- P21/c Hf$_{0.5}$Zr$_{0.5}$O$_2$ with 6.25% of the cations replaced by Y, charge-balanced by O vacancies at 1.56% site concentration, zero external stress, random alloy modelled by one Hf$_{15}$Zr$_{15}$Y$_2$O$_{63}$ SQS: DFT (PBEsol) (remark: not checked against measurements) tr(ε$_∞$)/3 5.03